Calculated properties

BLYP run on MgAg12Sn3 in P4/mmm, neutral Mg-on-Ag antisite (site 2 of 5), 32-atom cell finished: density of states N(E) averaged over approximately EF ± 0.4 eV = 0.302 states/eV per atom
optB88-vdW run on orthorhombic GaB4P4Sb in No. 44, point defect V_B[0] (site 3 of 4), 50-atom cell finished: density of states N(E) averaged over approximately EF ± 0.4 eV = 0.140 states/eV per atom
TM run on hexagonal YAuSi in No. 194, point defect Ga_Si, 1 in 8 finished: density of states N(E) averaged over approximately EF ± 0.4 eV = 0.473 states/eV per atom
hybrid DFT (HSE06) run on monoclinic In4GaAlSb6 in No. 5, point defect Sn_In (site 1 of 4), 25% Sn finished: density of states N(E) averaged over approximately EF ± 0.4 eV = 0.354 states/eV per atom
SOGGA run on rhombohedral Au2CuSn in No. 160, point defect Pd_Au (10-fold site), 1 in 16 finished: density of states N(E) averaged over approximately EF ± 0.4 eV = 0.352 states/eV per atom
DFT (r2SCAN) run on tetragonal Y8AuGe5 in No. 82 finished: density of states N(E) averaged over approximately EF ± 0.4 eV = 0.481 states/eV per atom
DFT (PBEsol) run on orthorhombic Ti3Rh6SnGe2 in No. 71 finished: density of states N(E) averaged over approximately EF ± 0.4 eV = 0.535 states/eV per atom, arithmetic mean of the Voigt and Reuss shear moduli = 74.70 GPa, E_VRH = 201.1 GPa, maximum zone-centre vibrational frequency of the computational cell = 273.7 cm-1, enthalpy of mixing ΔH_mix from the I4/mmm end members TiRh2Sn and TiRh2Ge = 3.881 meV atom⁻¹, Poisson's ratio νH in the Hill approximation = 0.346
HISS run on tetragonal PdNiGe in No. 129, point defect Mn_Ni, 1 in 8 finished: density of states N(E) averaged over approximately EF ± 0.4 eV = 0.230 states/eV per atom, spin polarisation in the vicinity of the Fermi level = -27.29 %, total spin magnetic moment of the cell = 3.274 μB, maximum local spin moment = 4.066 μB
HISS run on tetragonal La2Pd3InSn4 in No. 115 finished: density of states N(E) averaged over approximately EF ± 0.4 eV = 0.309 states/eV per atom
MS1 run on cubic SrPd4Ag in No. 216, point defect Zr_Sr, 1 in 4 finished: density of states N(E) averaged over approximately EF ± 0.4 eV = 0.633 states/eV per atom
HSEsol run on HfIr6Si4 in P-6m2, neutral Ir vacancy (12-fold site), 33-atom cell finished: density of states N(E) averaged over approximately EF ± 0.4 eV = 0.261 states/eV per atom
AM05+SOC run on tetragonal Rh3In in No. 139 finished: density of states N(E) averaged over approximately EF ± 0.4 eV = 1.058 states/eV per atom